Calculated properties

At the PBE0-D3(BJ)/SMD//B3LYP-D4 level, the Al–O bond-breaking reaction of the Al2O3 model cluster Al(OH)2(H2O)-OAl(OH)2(H2O) with HO2⁻ (O–O bond retained) in water (3 added explicit waters, c(etchant) = 1 mol/L, via initial addition of the new group to the metal) (remark: this method missed its lab check; includes the metal's uptake of water; the metal may hold too few waters; forms with a further bridge, which can be much lower, were left out) shows a ΔG for forming the first intermediate, with the bond unbroken and a new non-water ligand on the metal, from the separate reactants at 25 °C of -33.8 kJ/mol.